Computed values

Zr4S2Se5Te (P3m1) by rev-vdW-DF2 -> electronic DOS in a window of about ±0.4 eV centered on the Fermi energy 0.221 states/eV per atom